When CsRb$_{3}$Ag$_{2}$Bi$_{2}$ (space group Pm) is calculated with r²SCAN shifted to the HSE06 gap with spin–orbit coupling, the refractive index at 589 nm (at 33° from a) is 2.96, the refractive index at 589 nm (along b) is 3.96 and the refractive index at 589 nm (at 49° from c) is 4.54.
We ran r²SCAN+rVV10 shifted to the HSE06 gap on Cs3Ag3Ta2S8 (space group C2) and found that its refractive index at 589 nm (at 21° from c) is 2.23, its refractive index at 589 nm (at 27° from a) is 2.28 and its refractive index at 589 nm (along b) is 2.33.
When RbAlS$_{3}$ (space group Cc) is calculated with r²SCAN+rVV10 shifted to the HSE06 gap, the refractive index at 589 nm (along a) is 1.90, the refractive index at 589 nm (along b) is 1.97 and the refractive index at 589 nm (perpendicular to the ab plane) is 2.12.
When ordered InSe$_{0.75}$S$_{0.25}$ (space group Pmn2$_{1}$) is calculated with r²SCAN+rVV10 shifted to the HSE06 gap, the refractive index at 589 nm (along a) is 3.57, the refractive index at 589 nm (along b) is 3.25 and the refractive index at 589 nm (along c) is 2.96.
When Li$_{2}$NdPmSe$_{4}$ (space group P2/m) is calculated with r²SCAN shifted to the HSE06 gap, the refractive index at 589 nm (perpendicular to the bc plane) is 2.62, the refractive index at 589 nm (along b) is 2.76 and the refractive index at 589 nm (along c) is 2.76.
When MnIn2SnO6 (space group R3) is calculated with r²SCAN+U shifted to the HSE06 gap, the refractive index at 589 nm (across c) is 2.09 and the refractive index at 589 nm (along c) is 2.05.
When C4H16Ga2MnN4S4 (space group C2/c) is calculated with r²SCAN+rVV10 shifted to the HSE06 gap, the refractive index at 589 nm (along b) is 1.88, the refractive index at 589 nm (at 25° from a) is 1.88 and the refractive index at 589 nm (at 14° from c) is 1.94.
When BaY$_{2}$F$_{8}$ (BYF) (space group C2/m) is calculated with r²SCAN shifted to the HSE06 gap, the refractive index at 589 nm (at 35° from c) is 1.54, the refractive index at 589 nm (at 25° from a) is 1.55 and the refractive index at 589 nm (along b) is 1.56. In experiments on it, the refractive index is 1.51 (monoclinic, at 1000 nm, average over directions).
When Cs$_{4}$As$_{2}$O$_{5}$ (space group Cm) is calculated with r²SCAN+rVV10 shifted to the HSE06 gap, the refractive index at 589 nm (at 33° from a) is 1.79, the refractive index at 589 nm (along b) is 1.83 and the refractive index at 589 nm (at 44° from c) is 1.88.
When C$_{14}$H$_{10}$N$_{2}$O$_{9}$Zn (space group C2/c) is calculated with r²SCAN+rVV10 shifted to the HSE06 gap, the refractive index at 589 nm (along b) is 1.59, the refractive index at 589 nm (at 53° from a) is 1.78 and the refractive index at 589 nm (at 30° from c) is 1.94.
We ran r²SCAN+rVV10 shifted to the HSE06 gap on Cs$_{2}$SeBr$_{2}$Cl$_{4}$ (space group I4/mmm) and found that its refractive index at 589 nm (across c) is 2.22 and its refractive index at 589 nm (along c) is 2.52.
We ran r²SCAN+rVV10 shifted to the HSE06 gap on SeIBr (space group Cm) and found that its refractive index at 589 nm (at 27° from a) is 2.45, its refractive index at 589 nm (along b) is 2.89 and its refractive index at 589 nm (at 31° from c) is 3.67.